Simulation summary

Zn4 cluster adsorbed on clean InP(110), unreacted with the surface | HSE06+D3(BJ)//r²SCAN+rVV10 (remark: the same calculation in r2SCAN+rVV10 missed its lab check; the heaped form may be barely stable, or a saddle; the flat form isn't level) | E_upright/heaped − E_flat 0.68 eV
the gas-phase dissociation Mg(NHMe)(NEtMe) → Mg(NHMe) + NEtMe | CCSD(T)//ωB97X-D3(BJ) (remark: not checked against measurements) | ΔE_diss(0 K) 3.05 eV
hydrogen interstitial (H_i) in a-In-Ga-Sn-O with In:Ga:Sn = 4:1:1, site-averaged value | HSE06 (relaxed in HSE06) (remark: a learned potential made the glass; probably too shallow; leaves out levels buried in the valence band, so may be too shallow) | filled H KS level vs. CBM, -1 charge state -1.71 eV
ordered Ga0.25Al0.75P (space group P-43m), yttrium atom occupying a gallium lattice site, alloy with an ordered atomic arrangement | r2SCAN | dNN(Y–P) at q = 0 2.66 angstrom | distance of the Y atom from the lattice site, charge 0 0.03 angstrom
alpha-Al2O3 (space group R-3c), interstitial Rh, in its lowest form at each charge | r2SCAN (remark: the supercell may bias an open shell's anisotropy; not checked against measurements) | dE_f/dε_∥ ((001) biaxial strain, tension positive, charge state +2, EF = E_VBM) -164 meV/% | strain derivative of the defect formation energy for uniaxial stress along [100] (tensile strain positive), charge state +2, EF at the VBM, minimum over defect orientations -85 meV/% | upper limit over orientations of the formation energy vs. tensile strain slope, uniaxial stress along [100], charge +2, Fermi energy at the valence band edge -43 meV/%
In-Zn-O in the amorphous phase (In:Zn at. ratio 2:1), In atom (bonded to 4 O and 1 H; to 5 O without the defect; 1.85 Å from the defect) at interstitial H (charge -1; as H on metal; nearest metals Zn at 1.7 Å, In at 1.9 Å, Zn at 2.8 Å, Zn at 3.0 Å and Zn at 3.4 Å) | r2SCAN (remark: not checked against measurements; a learned potential made the glass; usually not the lowest form at this charge; includes a lasting rearrangement of the glass; without the cell's charged background, about 0.2 eV higher per unit of positive charge; with the core hole its sign may differ) | initial-state In 1s core-level binding energy shift relative to the In average in the defect-free film 0.37 eV | ΔEB(In 1s, initial state) with respect to the same site in the defect-free cell 0.28 eV
a-In–Ga–Zn–O with cation ratio In:Ga:Zn = 1:3:2, O atom (neighbours Ga at 1.87 Å (which has 4 O), Zn at 2.13 Å (5 O), Ga at 2.19 Å (5 O), In at 2.26 Å (6 O); 2.6 Å from the defect) at an O vacancy (charge +2; the missing O was bonded to 1 In and 2 Ga; nearest metals In at 2.2 Å, Ga at 2.4 Å, Ga at 2.8 Å, Ga at 2.9 Å and Zn at 3.0 Å) | r2SCAN (remark: not checked against measurements; a learned potential made the glass; without the cell's charged background, about 0.2 eV higher per unit of positive charge; with the core hole its sign may differ) | initial-state O 1s core-level binding energy shift relative to the O average in the defect-free film 0.48 eV | ΔEB(O 1s, initial state) with respect to the same site in the defect-free cell 0.62 eV
Mo (space group Im-3m), Ti-Cl pair (Ti on Mo's site and Cl on Mo's site), 108-site supercell | r2SCAN | distance between the titanium and chlorine atoms in the most energetically favorable arrangement found 2.60 angstrom
H/CoSi(100) (Co/Si termination, I precoverage 6.0 nm⁻²), 1.17 nm² surface supercell | optB88-vdW//rev-vdW-DF2 (remark: the same calculation in rev-vdW-DF2 missed its lab check on clean surfaces) | formation energy with H2(g) as the reference state -0.07 eV | adsorption energy relative to that on the clean surface (positive = destabilized) 0.13 eV
CaTiO3-based perovskite alloy with 2 Nd on the Ca sublattice and 2 Al on the Ti sublattice per 8 formula units, one quasirandom cell, free-standing (stress-free), SG Pm | r²SCAN+rVV10 (remark: not checked against measurements) | average Al bond length 1.916 angstrom | shortest Al bond length 1.901 angstrom | effective coordination number of Al 6 | largest aluminum shift from the ideal position 0.04 angstrom | largest oxygen shift from the ideal position 0.52 angstrom
4H-silicon carbide (space group P63mc), beryllium–magnesium complex (Be_{Si}–Mg_{Si}), 4H polytype, charge 0, spin 1, on the hexagonal site of Si and the hexagonal site of Si, about C1 symmetry, nucleus: C with 3 Si at 1.85 to 1.87 Å and 1 Mg at 2.13 Å, with the most spin, mean of 2 alike | HSE06 (remark: may be spin-contaminated) | principal ¹³C hyperfine coupling constant of smallest magnitude -1.90 MHz | intermediate-magnitude principal value of the ¹³C hyperfine tensor -3.02 MHz | largest-magnitude principal value of the ¹³C hyperfine tensor 64.8 MHz | core contribution to A_iso(¹³C) -26.7 MHz
1T-hafnium disulphide (space group P-3m1), titanium atom occupying a hafnium lattice site | HSE06 (remark: this method missed its lab check on levels) | spectral width of the emission at T = 300 K (h⁺ capture, initial q = -1) 0.38 eV
F-terminated m-HfO2(-111) (18.3 F nm⁻²), surface Hf atom (bonded to 3 O and 4 F, and to Cl of the adsorbate; 2.1 Å below the adsorbate-free surface's top heavy atom) beside intact adsorbed AlMe2Cl, coverage = 0.76/nm2 | r²SCAN ΔSCF on r²SCAN+rVV10 geometries (remark: its lab check passed, but had no case like this; the surface is metastable, as it has a lower form; its calibration, in a metal, may not carry over; a bond of the surface opens; less sure, as electrons probably drifted into a level that the hole pulls down; less sure for a transition metal in a compound) | EB(Hf 4f7/2) (adsorbate-free surface E_vac = 0, calibrated to one experimental line) 24.77 eV
Ga on As's site near the interface of Al2O3 on As-terminated GaAs(001), 1.5 Å into the GaAs from interface 2, the lower As-terminated (001) face of GaAs against Al2O3, at a site bonded to 1 Al + 1 As + 2 Ga | HISS (remark: one site in one model; includes a wider rearrangement of the stack; not converged with the cell's size; the same calculation in HSE06 missed its lab check) | (+2/0) charge transition level above the VBM of GaAs 0.51 eV
V_O–F complex near the HfO2/GaN(0001) interface, 0.8 Å inside the a-HfO2 layer, measured from interface 1 with the Ga-face (0001) of GaN | HSE06 (remark: one site in one model) | net spin magnetic moment in charge state +1 0.00 Bohr magnetons | d(F–Ga), shortest bond of the F atom, q = +1 1.916 angstrom | partial charge of the fluorine atom from intrinsic atomic orbitals, charge state +1 -0.47 e
W(110) slab with a p(2×1) array of O adatoms in threefold-coordinated hollows (½ monolayer), surface O atom (bonded to 3 W, and to Mo of the adsorbate; 0.1 Å above the adsorbate-free surface's top heavy atom) beside reacted Mo(CO)6 (split into C5MoO5 (on O) and CO (on W)), coverage = 0.88/nm2 | r²SCAN+rVV10 (remark: other products may be lower) | shortest O–W bond 2.06 angstrom | longest O–W bond 2.11 angstrom | surface–adsorbate O–Mo bond length 2.24 angstrom
BN (boron nitride) (space group F-43m), nitrogen antisite on the boron site, q = +1, S = 1/2, approximately C_3v symmetry | HSE06 | spin population summed over all B atoms 0.04 electrons | spin population summed over all N atoms 0.96 electrons
clean (110) surface of Ta, reaction WF5* → WF4* + F* (further dissociation; following WF6 → WF5* + F*; the grafted W is bonded to four Ta of the surface), surface cell area 1.23 nm² | rev-vdW-DF2//r²SCAN+rVV10 (remark: not checked against measurements; its electronic state is in doubt; the starting surface has a lower form) | ΔrE -0.99 eV | ΔE to the best-site product found -1.11 eV
α-cristobalite SiO2(101) with 4.9 single silanols per nm², reaction O-SiH2I* + H2O2 → O-SiHI(OH)* + H2O (oxidant's insertion; following O-H* + SiH2I2 → O-SiH2I* + HI; the grafted Si is bonded to one O of the surface), 1.63 nm² cell | HSE06-D3(BJ)//r²SCAN+rVV10 with a CCSD(T) cluster correction (remark: not checked against measurements) | binding energy of the reactant to the surface (negative if bound) -0.68 eV
V2N (divanadium nitride) (space group P-31m), interstitial osmium diffusion | PBEsol on r²SCAN geometries (remark: not checked against measurements) | migration barrier within the (001) plane 2.17 eV | 3D migration barrier 2.95 eV | solution energy at the highest saddle point, relative to bulk Os 7.79 eV
NbAl3 (niobium trialuminide) (space group I4/mmm), TiAl3-type (D022) structure, pulled in tension along [100] under a constant hydrostatic pressure of 8 GPa, other stresses allowed to relax, with stress and strain zeroed at the pressurized state | r2SCAN (remark: past the first instability in r2SCAN) | true stress at 15% elongation 28.4 GPa | true stress at 16.2% elongation 28.0 GPa | true stress at 17.5% elongation 2.29 GPa
free-standing (100) slab of polar orthorhombic (Pca21) HfO2 with 6 cation layers, Ba-doped in the second cation plane, 1 Hf replaced and 1 O removed per 1×2 cell of 51 Å², no adsorbates, polar axis c | r²SCAN+rVV10 (remark: not checked against measurements; includes a lasting rearrangement of the host) | energy of solution per Ba ion, rock-salt BaO taken up, monoclinic HfO2 given off 1.037 eV per Ba | change in vacuum-level offset upon doping (face nearer the dopants minus far face) -0.10 eV
6-cation-layer (01-11) free-standing slab of La2O3 in the hexagonal P-3m1 phase, hkl for a 3.9 × 3.9 × 6.1 Å cell, ε_biax = +2%, bare | one-shot HSE06 on r²SCAN+rVV10 orbitals and geometries (remark: this method missed its lab check; the k-mesh can miss a band edge) | ionisation energy I from bulk Ev (mean of top and bottom faces) 5.79 eV
bare RuAl(110), ordered monolayer of the carboxylic acid C7H5F9O2 (R-COOH → RCOO* + ½ H2, R = 1H,1H,2H,2H-perfluorohexyl), 2.66 molecules per nm², 1 per cell | rev-vdW-DF2 (remark: r2SCAN+rVV10's magnetism here may be an artefact) | tail gauche bond count 0 per cell | mean number of adsorbate–substrate bonds 2 per molecule | bond distance between the adsorbate O and the surface Al 1.90 angstrom | bond distance between the adsorbate O and the surface Ru 2.13 angstrom
aqueous-phase scission of the Si-C linkage by OH⁻ in the Si(CH3)(OH)2-CH3 cluster representing an organosilicate low-κ dielectric, 3 additional explicit water molecules, 1 M etchant, associative mechanism | DLPNO-CCSD(T)/CBS//B3LYP-D4 plus ωB97M-V/SMD solvation (remark: this method missed its lab check; B3LYP-D4 and ωB97M-V disagree, so the saddle may be misplaced) | Δ‡G at 25 °C (greatest increase from the reactants or any preceding local minimum) 136.7 kJ/mol | log10 of the per-bond transition state theory rate in s⁻¹ at 25 °C in 1 M etchant -11.2
a-InGaZnO4 with OH (reconstructed), OH → Br at 3.4 nm⁻², recoil ejection of Zn from the surface, Zn kicked along the outward surface normal, bonded by 3 Zn-O and 1 Zn-Br bonds, 1.80 Å beneath the topmost atom, 1.16 nm² supercell, T = 0 K | r²SCAN molecular dynamics (remark: not checked against measurements; it probably has to squeeze past another atom; a learned potential made the glass) | minimum recoil kinetic energy needed to escape the surface 13.0 eV | threshold recoil energy divided by the unrelaxed removal energy 1.75
amorphous In-Ga oxide (In:Ga = 1:5), O atom (bonded to 1 In and 3 Ga at 1.93 to 2.26 Å), defect-free, quenched sample 4 | r²SCAN with semicore states (remark: such values missed their lab check; a learned potential made the glass) | ¹⁷O quadrupole coupling C_Q (eQV_zz/h) -1.48 MHz
bare CoSi2(111), ending in a Si-Co-Si trilayer, ordered monolayer of the amine C6H7N (R-NH2 → RNH2*, R = phenyl), 4.1 molecules per nm², 2 per cell | rev-vdW-DF2 (remark: not checked against measurements) | work function of the surface without the monolayer 5.30 eV
single P atom adsorbed on clean MgO(100) | transition-state theory on PBEsol (remark: the same calculation in r2SCAN+rVV10 missed its lab check on barriers; the prefactor is assumed, and may be tenfold off) | adatom hop rate per path along the easy diffusion direction at 25 °C 3.1e-08 s⁻¹ | adatom hop rate per path along the easy diffusion direction at 100 °C 0.00047 s⁻¹ | adatom hop rate per path along the easy diffusion direction at 250 °C 29 s⁻¹ | adatom hop rate per path along the easy diffusion direction at 400 °C 14000 s⁻¹
AlMo3 (space group Pm-3n), potassium atom occupying a molybdenum lattice site | PBEsol on r²SCAN geometries (remark: not checked against measurements) | solution energy of K relative to bulk K and bulk Mo 6.84 eV
IrSi (iridium monosilicide) (space group Pnma), vacancy-mediated rhenium diffusion, substitutional on the Ir site, paired with an Ir vacancy, b < a < c setting | r2SCAN (remark: this method missed its lab check) | activation energy for diffusion with a frozen-in vacancy concentration 2.94 eV
[B(H3SiO4)(OH)2](aq) + H4SiO4(aq) = [B(H3SiO4)2(OH)](aq) + H2O, ligand, in any protonation state: silicate | ωB97M-V/SMD//B3LYP-D4 with 12 explicit outer waters (remark: not checked against measurements, and ωB97M-V/SMD's mean absolute error on binding constants is 2.5 log units) | log10(Keq) at T = 25 °C -2.1 | standard free energy of reaction (ΔG°_r, 25 °C) 11.8 kJ/mol